DFT results

Within DFT-PBEsol, Cd₂ZnMg₄O₇ (Cm, no. 8) is found to have a harmonic mean of the directional hole effective masses of 1.281 mₑ.
Within DFT-PBEsol, Ag₂K₄SbAs (Amm2, no. 38) is found to have a harmonic mean of the directional hole effective masses of 1.418 mₑ.
Within DFT-PBE, Pb4SnSeTe4 (R3m) (remark: doubtful) is found to have a harmonic mean of the directional hole effective masses of 0.111 mₑ.
Within DFT-r2SCAN, GeSb₂Se₄ (R3m, no. 160) is found to have a harmonic mean of the directional hole effective masses of 0.152 mₑ.
Sc₄Zr₃O₁₂ (scandium zirconate) (R3̄, no. 148) was studied in DFT (LDA), where its harmonic mean of the directional hole effective masses equals 1.415 mₑ.
Within GLLB-SC, Cd3Se2S (Cmc21) is found to have a harmonic mean of the directional hole effective masses of 0.311 mₑ.
Within DFT (LDA), YScIn2N4 (Pmm2) is found to have a harmonic mean of the directional hole effective masses of 0.673 mₑ.
Zn₃Hg₅CdMg₃S₁₂ (P31m, no. 157) was studied in DFT-PBEsol, where its harmonic mean of the directional hole effective masses equals 0.293 mₑ and its ΔH_mix relative to MgCd₂ZnS₄ (P3m1) and MgHg₂ZnS₄ (P3m1) equals 0.073 meV/atom.